Calculated properties

GeSi2 (space group Imma) / r2SCAN / computed E_gap: 0.7 eV
Ti₂Rh₂Co₃Ni intermetallic (space group Fmmm) / HISS / computed E_gap: 0.0 eV